First-principles data

| compound | symmetry | system | theory | remark | result |
|---|---|---|---|---|---|
| near-interface Ge_In in an a-Al2O3/a-In3GaZn2O8 stack | - | a-In3GaZn2O8 side of interface 1, d = 2.3 Å | HISS | one site in one model; shallow levels aren't counted | stable charge state across the a-In3GaZn2O8 band gap 1 e |
| low-density a-InGaZnO4 (ρ = 5.24 g/cm³) | - | O atom (neighbours Ga at 1.83 Å (which has 4 O), Zn at 1.90 Å (3 O), In at 2.07 Å (6 O); 2.95 Å from the defect) at an O vacancy holding one H (charge -1; as H on metal; the missing O was bonded to 2 Ga and 2 Zn; nearest metals Ga at 1.8 Å, Zn at 2.5 Å, Ga at 2.9 Å, In at 3.3 Å and Zn at 3.5 Å) | LAK on r2SCAN geometries | such values missed their lab check; a learned potential made the glass; it may ionize in a larger cell; metals trap two of the electrons, and in HSE06 such forms are almost never as stable as charge +1; includes a lasting rearrangement of the glass | C_Q(¹⁷O) 3.81 MHz; electric field gradient asymmetry parameter 0.47 |
| baddeleyite-type HfO2 | - | Hf-site Sr, net magnetization 2 μB (q = +2), 1 μB (q = +1), metastable geometry for q = +1 | r2SCAN | one charge would lose its carrier to a band | configuration-coordinate difference ΔQ between the q = +2 and q = +1 equilibrium geometries 2.76 amu^½ Å; largest atom displacement on changing charge state, +2/+1 0.30 Å |
| α-cristobalite SiO2(101) with 4.9 single silanols per nm² | - | N atom (in C16H41N4Nb; bonded to 2 C and Nb) of reacted Nb(NtBu)(NEt2)3 (turned into C16H41N4Nb (with H2 from the slab, on O)), coverage 0.61 per nm² | HSE06 ΔSCF on r2SCAN+rVV10 geometries | not checked against measurements; other products may be lower | core-level N 1s binding-energy shift (relative to N bonded to 2 C and Nb in gaseous Nb(NtBu)(NEt2)3) 1.26 eV |
| Ru(Me-amd)(CO) adsorbed on Ru(0001) precovered with 9.8 O per nm² | - | 1.02 nm² cell, Me-amd: N,N'-dimethylacetamidinate | RPBE//rev-vdW-DF2 | the same calculation in rev-vdW-DF2 missed its lab check on clean surfaces | formation energy referenced to solid Ru and gas-phase CH4, NH3, H2O and H2 8.26 eV |
| amorphous Ga2O3 | - | Ga atom (bonded to 6 O; to 5 O without the defect; 3.50 Å from the defect) at interstitial H (charge -1; as a hydroxyl; nearest metals Ga at 2.4 Å, Ga at 2.4 Å, Ga at 2.8 Å, Ga at 3.2 Å and Ga at 3.4 Å) | LAK on r2SCAN geometries | such values missed their lab check; a learned potential made the glass; metals trap two of the electrons, and in HSE06 such forms are almost never as stable as charge +1; includes a lasting rearrangement of the glass | ⁷¹Ga quadrupole coupling C_Q (eQV_zz/h) 17.1 MHz |
| bare W(110) | - | tetraisopropoxohafnium adsorbed on a full inhibitor layer of acetic acid (bound by AcOH → C2H3O2* + ½ H2; 7.4 per nm²), less one molecule per cell,, 1.48 nm² cell | r2SCAN+rVV10 | not checked against measurements | adsorption energy for molecular (undissociated) adsorption, negative if favorable -0.76 eV |
| SiH2F(a) → SiH2(a) + F(a) on the Si-terminated (111) face of NiSi2 | - | - | rev-vdW-DF2 | this method missed its lab check | ETS − EIS, with the adsorbed reactant as initial state 0.77 eV |
| bare α-Al2O3 (0001) substrate | - | surface Al atom (bonded to 5 O; 1.5 Å below the adsorbate-free surface's top heavy atom) beside reacted SiI4 (split into I3Si (on Al and O) and I (on Al)), at a coverage of 0.73/nm² | r2SCAN on r2SCAN+rVV10 geometries | other products may be lower | ground-state QTAIM charge of Al 2.49 e; final-state Bader charge of Al, including the core-hole charge 2.93 e |
| an isolated pair of neutral V and Pt atoms | - | lowest electronic state found | scalar-relativistic r2SCAN | - | E(HOMO) at a distance of 0.3 Å -5.53 eV; E(HOMO) at a distance of 0.35 Å -5.13 eV; E(HOMO) at a distance of 0.4 Å -3.18 eV; E(HOMO) at a distance of 0.45 Å -3.27 eV; E(HOMO) at a distance of 0.5 Å -3.42 eV; E(HOMO) at a distance of 0.6 Å -3.75 eV |
| rocksalt MgO with 2 Mg replaced by Ca in a supercell of 16 formula units | - | one quasi-random cell, stress-free, space group Fmmm | r2SCAN+rVV10 | not checked against measurements | effective coordination number (ECN) of magnesium 5.9; maximum deviation of magnesium from its ideal crystallographic position 0.06 Å; maximum deviation of oxygen from its ideal crystallographic position 0.15 Å |
| surface reaction Ta(NH2)Cl3(ads) + H(ads) → Ta(NH2)Cl2(ads) + HCl(ads) on N-terminated ε-TaN(10-11) | - | - | harmonic transition-state theory on rev-vdW-DF2 | this method missed its lab check on barriers; the saddle is mainly another motion than the bond's breaking; a reactant or product has no intact minimum | log₁₀(k1/s⁻¹), forward step, per site with θ = 1 for each adsorbed reactant, T = 200 °C -19.7; log₁₀(k1/s⁻¹), forward step, per site with θ = 1 for each adsorbed reactant, T = 300 °C -14.1; log₁₀(k1/s⁻¹), forward step, per site with θ = 1 for each adsorbed reactant, T = 400 °C -10.0 |
| cubic CoSi2 | Fm-3m | CaF2-type, uniaxial tensile stress along [100] superimposed on a fixed hydrostatic pressure of 4 GPa, other stresses relaxed, stress and strain measured from the pressurized state | r2SCAN | run without spin, though a magnetic state lies lower at the highest stress; past the first instability in r2SCAN | volumetric strain at a tensile strain of 15% 4.0 %; volumetric strain at a tensile strain of 17.5% 4.7 %; volumetric strain at a tensile strain of 20% 5.7 %; volumetric strain at a tensile strain of 22.5% 6.7 %; volumetric strain at a tensile strain of 25% 7.9 %; volumetric strain at a tensile strain of 27.5% 9.1 % |
| tetragonal SrNi4Sn2 | I4/mcm | structure optimized with r2SCAN | LAK | - | Fermi velocity averaged over the Fermi surface 3.49 ×10⁵ m/s |
| cubic NbC | Fm-3m | H interstitial defect, energetically preferred site, H with 1 neighboring C | r2SCAN | - | closest H-C contact 1.12 Å; H offset from the nearest ideal C position 1.06 Å |
| 4H-SiC | P63mc | C-P pair (C_i–P_Si), 4H, q = -1, Si site (4 × C at 1.89–1.90 Å) | r2SCAN | - | Bader partial charge q on one carbon atom lying 0.8 Å from the defect center -1.82 e; Bader partial charge q on one carbon atom lying 1.9 Å from the defect center -2.45 e; Bader partial charge q on one carbon atom lying 2.1 Å from the defect center -2.07 e; Bader partial charge q on one carbon atom lying 2.2 Å from the defect center -2.54 e; Bader partial charge q on one carbon atom lying 2.3 Å from the defect center -2.54 e; Bader partial charge q on one silicon atom lying 2.3 Å from the defect center 2.69 e |
| a free-standing (100) film of 8 cation layers cut from tetragonal (P42/nmc) Hf0.5Zr0.5O2 | - | indexed on a 3.6 × 3.6 × 5.2 Å cell, Hf and Zr in alternate planes, 2×1 cell, bare | LDA on r2SCAN+rVV10 geometries | not checked against measurements; it may have no barrier to the lower form; only metastable | γ_surf (mean of both faces) 1.91 J/m^2; relative energy ΔE referenced to monoclinic P21/c bulk 637.1 meV per cation; absolute electrostatic potential energy difference between the vacuum regions on either side of the slab 1.41 eV |
| bare β-Mo2N(001) | - | - | r2SCAN+rVV10 | the slab's magnetism may be an artefact | work function Φ 3.77 eV |
| L12 NaPb3 | - | structure optimized with r2SCAN | r2SCAN with spin–orbit coupling | - | ballistic conductance per unit area across the (001) plane 0.531 ×10¹⁵ S/m²; ballistic conductance per unit area across the (110) plane 0.556 ×10¹⁵ S/m²; ballistic conductance per unit area across the (111) plane 0.544 ×10¹⁵ S/m² |
| gaseous Si(SiCl3)Cl | - | name: chloro(trichlorosilyl)silicon | ωB97M-V without VV10//ωB97X-D3(BJ) | - | permanent dipole moment 1.62 D |
| clean (10-10) surface of GaN | - | Cl atom (in ClMoO2; bonded to Mo, and to Ga of the surface) of the adsorbed product of the step MoO2Cl2 → MoO2Cl* + Cl*, at a coverage of 1.01/nm² | r2SCAN ΔSCF on r2SCAN+rVV10 geometries | its lab check passed, but had no case like this; the product may have lower forms | Cl 2p3/2 core ionization energy (relative to the vacuum level of the surface with no adsorbate, calibrated using one experimental peak) 204.01 eV |
| S at the Σ7(321)[-111] symmetric tilt GB in fcc Rh | - | substitutional (Rh replaced), solute loading 1.23 atoms per nm² | PBEsol + Landauer transport | the same calculation in r2SCAN missed its lab check on pure metals' clean boundaries; may not be converged | solute contribution to the specific grain boundary resistance 0.008 fΩ m²; AR 0.515 fΩ m²; mean electron reflectivity 54.2 %; Landauer G/A 1.052 ×10¹⁵ S/m² |
| orthorhombic Al6Re | Cmcm | Al-site vacancy, crystallographic Al site with multiplicity 8 and Wyckoff letter e | RPBE + defect scattering theory | not checked against measurements; only the initial slope, as a whole at.% may add far less; may not be converged with the cell's size | average residual resistivity per at.% over crystal directions, dilute limit 46.8 μΩ cm per at.% |
| gaseous ZnF2 | - | name: zinc difluoride | B2GP-PLYP-D3(BJ)//ωB97X-D3(BJ) | - | first vertical ionization energy 13.75 eV |
| NH on (110)-oriented tetragonal MoSi2 with a mixed Mo/Si terminating layer | - | - | rev-vdW-DF2 | - | total net Bader charge summed over the adsorbate atoms -1.40 e; work-function difference between the surface with and without the adsorbate, one adsorbate per 1.25 nm² -0.22 eV; highest-frequency harmonic mode of the adsorbate 3369 1/cm |
| single Cu atom adsorbed on Si(110) with a monolayer of H (one atop each top-layer Si atom) | - | unreacted adsorbed state | rev-vdW-DF2 | the same calculation in r2SCAN+rVV10 missed its lab check | binding energy relative to the free atom (positive = bound) 1.34 eV |
| Mo(110), with half a layer of O in threefold hollows (2×1) | - | C atom (in C2H5S; bonded to 2 H, C and S) of reacted EtSH (split into C2H5S (on Mo) and H (on Mo)), coverage 0.89 per nm² | r2SCAN+rVV10 | other products may be lower | internuclear distance of the carbon-hydrogen bond 1.09 Å; bond distance R(C–C) 1.51 Å; internuclear distance of the carbon-sulfur bond 1.85 Å; height relative to the topmost heavy atom of the surface before adsorption 2.4 Å |
| defective α-AlF3(01-12) surface with one AlF3 added as an ad-unit | - | reaction AlH* + 2 F* → AlHF2(g) at the added Al atom (originally bonded to 5 F), 1.92 nm² surface cell | ωB97M-V//r2SCAN+rVV10 | not checked against measurements | E_des of the etch product 3.20 eV |
| gaseous MoO2 | - | name: molybdenum dioxide | B2GP-PLYP-D3(BJ)//ωB97X-D3(BJ) | the singlet is spin-contaminated, so the true gap is probably about twice this | electronic energy difference (singlet minus triplet) 0.25 eV |
| zinc-blende Ge0.5Si0.5 | F-43m | Ge-site Mg, ordered supercell, q = 0, 2 unpaired spins, defect density 1e20 cm⁻³ | r2SCAN + T-matrix and Boltzmann transport | this method missed its lab check; leaves out scattering by the defect's spin or reorientation; the change in the bonds probably reaches beyond the atoms calculated; rough, as its electronic state depends on the k-points; the real, disordered material conducts heat much less well; sensitive to a small gap between the defect's levels | reduction in lattice thermal conductivity at room temperature 66 %; additional thermal resistivity at room temperature 15 m K/kW |
| Σ29 (730)[001] symmetric tilt grain boundary in bcc Nb | - | - | r2SCAN + Landauer transport | this method missed its lab check; may depend on the cell's size | AR 0.630 fΩ m²; mean electron reflectivity 54.7 %; Landauer G/A 0.8679 ×10¹⁵ S/m² |
| surface reaction AlClF_ads → AlCl_ads + F_ads on IrAl(110), Al/Ir termination | - | - | RPBE//rev-vdW-DF2 | this method puts whole depositions too far uphill | energy change of the surface reaction, each species adsorbed on its own 0.71 eV |